Calculated properties

CH$_3$CHC(O)CHCHCHC_ads on iridium (111) / rev-vdW-DF2 / closest C(ads)–Ir(surf) contact 1.99 Å / closest O(ads)–Ir(surf) contact 2.13 Å / longest intra-adsorbate C-C bond length 1.52 Å / C–O bond length in the adsorbate 1.31 Å